Q: What does r²SCAN give for Si-site As at the symmetric tilt grain boundary with (114) boundary plane and [1-10] tilt axis in C11b WSi2 (solute on the Si site 1.7 Å away from the interface plane, boundary area of 0.82 nm² per solute atom) (remark: not checked against measurements)?
A: The segregation energy from a substitutional site in bulk WSi2 (negative if bound) is -0.39 eV.